{"compound": "the reaction CH3CH2I* → CH2CH2I* + H* on Mo(110) precovered with 2.3 acac per nm²", "system": "1.75 nm² cell, acac: acetylacetonate", "method": "harmonic transition-state theory on RPBE//rev-vdW-DF2", "remark": "the layer has a lower arrangement that the search missed; the path may rise further; only an estimate, as no saddle converged; may be too fast, as any rise to the separated fragments isn't counted; a reactant or product has no intact minimum; further bonds break past the saddle; the reactant is unbound in this method, so this means little", "log10 of the forward rate constant in s⁻¹ (200 °C)": 5.1, "log10 of the forward rate constant in s⁻¹ (300 °C)": 6.2, "log10 of the forward rate constant in s⁻¹ (400 °C)": 7.0}
{"compound": "reaction Rh(C2H4)2(acac)* → Rh(C2H4)(acac)* + C2H4* on Rh(211) precovered with 7.3 CO per nm²", "system": "1.78 nm² cell, acac: acetylacetonate", "method": "harmonic transition-state theory on RPBE//rev-vdW-DF2", "remark": "the barrier may be far too high, as the path may not begin at the reactant's lowest pose; a lower path may have been missed; DFT didn't follow the whole path; may be too fast, as any rise to the separated fragments isn't counted; the reactant is unbound in this method, so this means little", "log10 of the forward rate constant in s⁻¹ (200 °C)": -18.8, "log10 of the forward rate constant in s⁻¹ (300 °C)": -13.4, "log10 of the forward rate constant in s⁻¹ (400 °C)": -9.6}
{"compound": "CCHCHCO* → CCHCHC* + O* on Ir(100)", "method": "harmonic transition-state theory on rev-vdW-DF2", "remark": "this method missed its lab check on barriers", "log10 of the forward rate constant in s⁻¹ (200 °C)": 1.2, "log10 of the forward rate constant in s⁻¹ (300 °C)": 3.2, "log10 of the forward rate constant in s⁻¹ (400 °C)": 4.6, "log10 of the backward rate constant in s⁻¹ (300 °C, per site at unit coverages)": 3.6}
{"compound": "reaction Ru(acac)2(CO)2* + O* → Ru(CH3C(O)CHC(CH2)O)(acac)(CO)2* + OH* on Ru(10-15)", "system": "acac: acetylacetonate", "method": "harmonic transition-state theory on RPBE//rev-vdW-DF2", "remark": "a lower path, on which other bonds change too, may exist; the barrier may be far too high, as the path may not begin at the reactant's lowest pose", "log10 of the forward rate constant in s⁻¹ (200 °C, per site at unit coverages)": -9.8, "log10 of the forward rate constant in s⁻¹ (300 °C, per site at unit coverages)": -5.9, "log10 of the forward rate constant in s⁻¹ (400 °C, per site at unit coverages)": -3.1}
{"compound": "the reaction NbCl5* → NbCl4* + Cl* on Si-terminated NbSi2(10-12) precovered with 5.2 I per nm²", "system": "1.53 nm² cell", "method": "harmonic transition-state theory on rev-vdW-DF2", "remark": "this method missed its lab check on clean surfaces' barriers; only an estimate, as no saddle converged; may be too fast, as any rise to the separated fragments isn't counted", "log10 of the forward rate constant in s⁻¹ (200 °C)": 8.9, "log10 of the forward rate constant in s⁻¹ (300 °C)": 9.3, "log10 of the forward rate constant in s⁻¹ (400 °C)": 9.7}
{"compound": "the reaction SiHCl3* → SiHCl2* + Cl* on Ni/Si-terminated NiSi(111) precovered with 1.9 dmap per nm²", "system": "1.54 nm² cell, dmap: 1-dimethylamino-2-propoxide", "method": "harmonic transition-state theory on RPBE//rev-vdW-DF2", "remark": "the layer has a lower arrangement that the search missed; the saddle is mainly another motion than the bond's breaking; the reactant is unbound in this method, so this means little", "log10 of the forward rate constant in s⁻¹ (200 °C)": 0.3, "log10 of the forward rate constant in s⁻¹ (300 °C)": 2.2, "log10 of the forward rate constant in s⁻¹ (400 °C)": 3.6}
{"compound": "the reaction Al(CH3)3* → Al(CH3)2* + CH3* on Al/Rh-terminated RhAl(110) precovered with 11.9 F per nm²", "system": "1.01 nm² cell", "method": "harmonic transition-state theory on r²SCAN+rVV10//rev-vdW-DF2", "remark": "the same calculation in rev-vdW-DF2 missed its lab check on clean surfaces' barriers; the surface itself rearranges; the layer rearranges into a lower form than its reference; an adsorbed state may be short-lived; it may split as it lands; the layer has a lower arrangement that the search missed; the saddle has no imaginary mode on a rigid slab; counts from the reactant's rearranged layer; may include a further rebuilding of the surface; may be too fast, as any rise to the separated fragments isn't counted", "log10 of the forward rate constant in s⁻¹ (200 °C)": 11.0, "log10 of the forward rate constant in s⁻¹ (300 °C)": 11.2, "log10 of the forward rate constant in s⁻¹ (400 °C)": 11.4}
{"compound": "the reaction SiHCl3* → SiCl3* + H* on Si-terminated C54-TiSi2(111) precovered with 3.7 N(CH3)2 per nm²", "system": "1.36 nm² cell", "method": "harmonic transition-state theory on RPBE//rev-vdW-DF2", "remark": "the barrier may be too high, as the path starts above the reactants' lowest state; the layer rearranges into a higher form than its reference, and a lower one may exist; DFT didn't follow the whole path; may be too fast, as any rise to the separated fragments isn't counted; the reactant is unbound in this method, so this means little", "log10 of the forward rate constant in s⁻¹ (200 °C)": -8.3, "log10 of the forward rate constant in s⁻¹ (300 °C)": -4.8, "log10 of the forward rate constant in s⁻¹ (400 °C)": -2.4}
{"compound": "reaction HfCp(NH)Cl2* → HfCp(NH)Cl* + Cl* on Hf/N-terminated HfN(100)", "method": "harmonic transition-state theory on RPBE//rev-vdW-DF2", "log10 of the forward rate constant in s⁻¹ (200 °C)": 11.6, "log10 of the forward rate constant in s⁻¹ (300 °C)": 11.8, "log10 of the forward rate constant in s⁻¹ (400 °C)": 11.9, "log10 of the backward rate constant in s⁻¹ (300 °C, per site at unit coverages)": 6.8}